First-principles data

Crystal	Space group	Case	Method	Remark	Result
SrCaZnSb2	Cmc21, no. 36	conduction electrons	r2SCAN+SOC	The undoped crystal's own electrons and holes change the coefficient by 10 μV/K or more up to 10¹⁹ per cm³ at 600 K and up to 10¹⁹ at 900 K, and the second set's often at heavier doping and lower temperature too. Those values hang on the gap, and on giving electrons and holes the same relaxation time. r2SCAN usually makes a gap too narrow. HSE06 gives these bands a gap of 0.42 eV	600 K Seebeck coefficient when doped to 1e+18 carriers per cubic centimeter -154 uV/K; 600 K Seebeck coefficient when doped to 1e+19 carriers per cubic centimeter -266 uV/K; 600 K Seebeck coefficient when doped to 1e+20 carriers per cubic centimeter -111 uV/K
TlIn3S5	C2/m	holes	HSE06+SOC	-	600 K Seebeck coefficient when doped to 1e+18 carriers per cubic centimeter 679 uV/K; 600 K Seebeck coefficient when doped to 1e+19 carriers per cubic centimeter 481 uV/K; 600 K Seebeck coefficient when doped to 1e+20 carriers per cubic centimeter 284 uV/K; 600 K Seebeck coefficient when doped to 1e+21 carriers per cubic centimeter 117 uV/K
ordered BaSe0.75S0.25	R-3m, no. 166	conduction electrons	HSE06+SOC	-	600 K Seebeck coefficient when doped to 1e+18 carriers per cubic centimeter -584 uV/K; 600 K Seebeck coefficient when doped to 1e+19 carriers per cubic centimeter -387 uV/K; 600 K Seebeck coefficient when doped to 1e+20 carriers per cubic centimeter -198 uV/K; 600 K Seebeck coefficient when doped to 1e+21 carriers per cubic centimeter -53 uV/K
Ag2GaBO4	I-4, no. 82	holes	HSE06+SOC	-	600 K Seebeck coefficient when doped to 1e+18 carriers per cubic centimeter 847 uV/K; 600 K Seebeck coefficient when doped to 1e+19 carriers per cubic centimeter 648 uV/K; 600 K Seebeck coefficient when doped to 1e+20 carriers per cubic centimeter 450 uV/K; 600 K Seebeck coefficient when doped to 1e+21 carriers per cubic centimeter 252 uV/K
monoclinic disilver carbonate	-	conduction electrons	r2SCAN+SOC	The undoped crystal's own electrons and holes change the coefficient by 10 μV/K or more up to 10¹⁹ per cm³ at 900 K, and the second set's often at heavier doping and lower temperature too. Those values hang on the gap, and on giving electrons and holes the same relaxation time. r2SCAN usually makes a gap too narrow. HSE06 gives these bands a gap of 1.87 eV	600 K Seebeck coefficient when doped to 1e+18 carriers per cubic centimeter -564 uV/K; 600 K Seebeck coefficient when doped to 1e+19 carriers per cubic centimeter -370 uV/K; 600 K Seebeck coefficient when doped to 1e+20 carriers per cubic centimeter -182 uV/K; 600 K Seebeck coefficient when doped to 1e+21 carriers per cubic centimeter -54 uV/K
half-Heusler ScNiBi	F-43m	holes	HSE06+SOC	-	600 K Seebeck coefficient when doped to 1e+18 carriers per cubic centimeter 5 uV/K; 600 K Seebeck coefficient when doped to 1e+19 carriers per cubic centimeter 78 uV/K; 600 K Seebeck coefficient when doped to 1e+20 carriers per cubic centimeter 153 uV/K; 600 K Seebeck coefficient when doped to 1e+21 carriers per cubic centimeter 46 uV/K
Zn2HfO4	C2/m, no. 12	holes	HSE06+SOC	-	600 K Seebeck coefficient when doped to 1e+18 carriers per cubic centimeter 745 uV/K; 600 K Seebeck coefficient when doped to 1e+19 carriers per cubic centimeter 547 uV/K; 600 K Seebeck coefficient when doped to 1e+20 carriers per cubic centimeter 356 uV/K; 600 K Seebeck coefficient when doped to 1e+21 carriers per cubic centimeter 193 uV/K
BaMgSnSb2	Cmc21	holes	r2SCAN+SOC	The undoped crystal's own electrons and holes change the coefficient by 10 μV/K or more up to 10²¹ per cm³ at 300 K, up to 10²¹ at 600 K and up to 10²¹ at 900 K, and the second set's often at heavier doping and lower temperature too. Those values, of which some even have their sign reversed, hang on the overlap, and on giving electrons and holes the same relaxation time. r2SCAN can close a real gap. HSE06 gives these bands no gap	600 K Seebeck coefficient when doped to 1e+18 carriers per cubic centimeter -12 uV/K; 600 K Seebeck coefficient when doped to 1e+19 carriers per cubic centimeter -12 uV/K; 600 K Seebeck coefficient when doped to 1e+20 carriers per cubic centimeter -8 uV/K; 600 K Seebeck coefficient when doped to 1e+21 carriers per cubic centimeter 23 uV/K